First-principles data

monoclinic NbCuGa (P2$_{1}$/m) by r2SCAN → absorption cross section per particle volume (C$_{abs}$/V) for a small sphere immersed in water, 400 to 700 nm 11 μm²/μm³, absorption cross section per particle volume (C$_{abs}$/V) for a small sphere immersed in water, 700 to 1350 nm 5.1 μm²/μm³
cubic PtAsSe (P2$_{1}$3) by r2SCAN → absorption cross section per particle volume (C$_{abs}$/V) for a small sphere immersed in water, 400 to 700 nm 11 μm²/μm³, absorption cross section per particle volume (C$_{abs}$/V) for a small sphere immersed in water, 700 to 1350 nm 10 μm²/μm³
Dy3Rh3Ga8 (Immm) by r2SCAN → absorption cross section per particle volume (C$_{abs}$/V) for a small sphere immersed in water, 400 to 700 nm 13 μm²/μm³, absorption cross section per particle volume (C$_{abs}$/V) for a small sphere immersed in water, 700 to 1350 nm 5.5 μm²/μm³
BaMg3Ag2 (C2/m) by r2SCAN → absorption cross section per particle volume (C$_{abs}$/V) for a small sphere immersed in water, 400 to 700 nm 27 μm²/μm³, absorption cross section per particle volume (C$_{abs}$/V) for a small sphere immersed in water, 700 to 1350 nm 3.0 μm²/μm³
cubic Cu$_{3}$ZrTe$_{4}$ (P-43m) by r²SCAN+rVV10 → absorption cross section per particle volume (C$_{abs}$/V) for a small sphere immersed in water, 400 to 700 nm 5.9 μm²/μm³, absorption cross section per particle volume (C$_{abs}$/V) for a small sphere immersed in water, 700 to 1350 nm 6.0 μm²/μm³
hexagonal TaRhZn (P6$_{3}$/mmc) by r2SCAN → absorption cross section per particle volume (C$_{abs}$/V) for a small sphere immersed in water, 400 to 700 nm 11 μm²/μm³, absorption cross section per particle volume (C$_{abs}$/V) for a small sphere immersed in water, 700 to 1350 nm 4.8 μm²/μm³
cubic TiPdCuZn (F-43m) by r2SCAN → absorption cross section per particle volume (C$_{abs}$/V) for a small sphere immersed in water, 400 to 700 nm 15 μm²/μm³, absorption cross section per particle volume (C$_{abs}$/V) for a small sphere immersed in water, 700 to 1350 nm 6.3 μm²/μm³
orthorhombic LiCaHg (Cmcm) by r2SCAN → absorption cross section per particle volume (C$_{abs}$/V) for a small sphere immersed in water, 400 to 700 nm 38 μm²/μm³, absorption cross section per particle volume (C$_{abs}$/V) for a small sphere immersed in water, 700 to 1350 nm 3.8 μm²/μm³
hexagonal ScNb$_{4}$S$_{8}$ (P6$_{3}$/mmc) by r2SCAN → absorption cross section per particle volume (C$_{abs}$/V) for a small sphere immersed in water, 400 to 700 nm 8.4 μm²/μm³, absorption cross section per particle volume (C$_{abs}$/V) for a small sphere immersed in water, 700 to 1350 nm 1.5 μm²/μm³
trigonal LaYPt$_{2}$Si$_{2}$ (P-3m1) by r2SCAN → absorption cross section per particle volume (C$_{abs}$/V) for a small sphere immersed in water, 400 to 700 nm 28 μm²/μm³, absorption cross section per particle volume (C$_{abs}$/V) for a small sphere immersed in water, 700 to 1350 nm 5.8 μm²/μm³
orthorhombic SrCu$_{6}$Ga$_{6}$ (Immm) by r2SCAN → absorption cross section per particle volume (C$_{abs}$/V) for a small sphere immersed in water, 400 to 700 nm 13 μm²/μm³, absorption cross section per particle volume (C$_{abs}$/V) for a small sphere immersed in water, 700 to 1350 nm 3.4 μm²/μm³
tetragonal Ba$_{2}$AgAu$_{3}$Zn$_{4}$ (P-4m2) by r2SCAN → absorption cross section per particle volume (C$_{abs}$/V) for a small sphere immersed in water, 400 to 700 nm 21 μm²/μm³, absorption cross section per particle volume (C$_{abs}$/V) for a small sphere immersed in water, 700 to 1350 nm 4.9 μm²/μm³